{"compound": "orthorhombic Li3Sr2YbBiSb2", "space_group": "No. 38", "system": "121Sb Mössbauer spectrum", "method": "r2SCAN+rVV10", "Sb IS vs. InSb [mm/s]": 1.61, "nuclear quadrupole coupling constant of antimony [mm/s]": 1.99, "principal EFG component V_zz at the Sb site [×10²¹ V/m²]": -4.55, "η_Q(Sb)": 0.22}
{"compound": "CaZn6", "space_group": "Pnma", "method": "r2SCAN", "electronic DOS at the Fermi energy [per eV per atom]": 0.22}
{"compound": "tetragonal CaLa2Sc", "space_group": "No. 123", "method": "r2SCAN", "plasma energy ħω_p [eV]": 2.85, "RMS Fermi velocity [×10⁵ m/s]": 3.09, "product of resistivity and mean free path [×10⁻¹⁶ Ω m²]": 20.4, "smallest principal plasma frequency [eV]": 2.81, "Drude plasma energy (maximum over directions) [eV]": 2.93, "ρ_0λ along the best axis [×10⁻¹⁶ Ω m²]": 19.7}
{"compound": "orthorhombic FePd3Au2", "space_group": "No. 65", "method": "r2SCAN", "logarithmic derivative of the magnetic moment with respect to volume": 0.14, "hydrostatic bulk modulus [GPa]": 167}
{"compound": "trigonal GdSiBO5", "space_group": "No. 144", "method": "r2SCAN", "hole effective mass m_h* in the (001) plane [mₑ]": 46, "hole mass parallel to the c-axis [mₑ]": 0.96}
{"compound": "BaMnF6", "space_group": "R-3", "method": "r2SCAN+U", "net spin moment [Bohr magnetons per atom]": 0.38}
{"compound": "trigonal La6Ge2RuS14", "space_group": "No. 143", "method": "r2SCAN", "energy separation between the two highest valence bands [eV]": 0.00}
{"compound": "monoclinic Hf3Ni7Si4", "space_group": "No. 12", "method": "r2SCAN", "bulk modulus K [GPa]": 195}
{"compound": "monoclinic CaNiAl3", "space_group": "No. 11", "method": "r2SCAN", "width of the energy range where the principal components of Re ε differ in sign [eV]": 0.00, "average interband contribution to Im(ε) in the 800–2500 nm range": 37}
{"compound": "Sc5PtAu4", "space_group": "P4/mmm", "method": "r2SCAN", "bulk modulus K [GPa]": 123}
{"compound": "monoclinic YCoF6", "space_group": "No. 5", "method": "r2SCAN+U", "average cobalt spin moment with its induced spin polarisation included [Bohr magnetons]": 4}
{"compound": "tetragonal ScZr2Sb2", "space_group": "No. 127", "method": "r2SCAN", "average Bader volume per Sc atom [Å3]": 14.4, "average Bader volume per Zr atom [Å3]": 18.6, "average Bader volume per Sb atom [Å3]": 31.8}
{"compound": "monoclinic Cs3Nd2HoO6", "space_group": "No. 12", "method": "r2SCAN", "effective electron mass in the b direction [mₑ]": 0.43, "effective mass of electrons at an angle of 2° to the crystallographic a axis [mₑ]": 0.44, "electron effective mass at 2° from c* [mₑ]": 0.72}
{"compound": "KYGa2I6", "space_group": "R3", "method": "r2SCAN+rVV10", "principal EFG component V_zz at the K site [×10²¹ V/m²]": 0.20, "η_Q(K)": 0.00, "modulus of the potassium nuclear quadrupole coupling e²Qq/h [MHz]": 0.292, "highest nuclear quadrupole resonance frequency of potassium [MHz]": 0.146, "principal EFG component V_zz at the Y site [×10²¹ V/m²]": -0.20, "η_Q(Y)": 0.00}
{"compound": "Co2ZnC", "space_group": "R-3m", "method": "r2SCAN", "interband contribution to ε_2 at 0.5 eV": 15, "interband contribution to ε_2 at 0.75 eV": 31, "interband contribution to ε_2 at 1 eV": 34, "interband contribution to ε_2 at 1.25 eV": 40, "interband contribution to ε_2 at 1.5 eV": 20, "interband contribution to ε_2 at 2 eV": 14}
{"compound": "orthorhombic Sc6NiCu5", "space_group": "No. 65", "method": "r2SCAN", "bare Drude plasma energy [eV]": 4.71, "lowest principal unscreened plasma frequency [eV]": 4.41, "lowest plasmon energy [eV]": 13.11, "−Re(ε)/Im(ε) at a wavelength of 633 nm": 0.35, "solar-weighted absorptance of an optically thick sample [%]": 39, "T_vis of a 10 nm film [%]": 52}